Calculated properties

PBE predicts that Cd2SeTe (space group R3m) (under -1.2% of biaxial strain in the (0001) plane ({111} on the underlying cubic axes)) has a calculated gap between filled and empty levels of 0.132 eV.
HSEsol predicts that the (11-20) facet of NaBeAs (sodium beryllium arsenide) (space group P63/mmc) (film thickness 7.6 Å) has an electron affinity of 2.78 eV.
rev-vdW-DF2 gives a 2D form of rhombohedral tungsten disulfide (4 monolayers) a cleavage energy of 0.40 J/m².
PBE gives a (010)-oriented β-sodium aluminate surface (film thickness 10.6 Å) an electron affinity of 2.62 eV.
PBE predicts that Al2PAs (space group R3m) has a bulk modulus of 75 GPa.
PBE gives a (11-20)-oriented copper indium oxide surface (space group P3m1) (film thickness 5.1 Å) a surface energy of 0.72 J/m².
PBEsol gives a (100)-oriented ε-Au3In surface (film thickness 9.4 Å) a mean distance to the nearest neighbour of 2.902 Å, a distance between the film's outermost nuclei of 7.508 Å and a shortest distance between two atoms of 2.887 Å.
Experimentally, MoS2 (P63/mmc) has an electron affinity of 4 eV. LDA predicts that a 2D form of 3R-molybdenum disulfide (1L) has an electron affinity of 4.30 eV.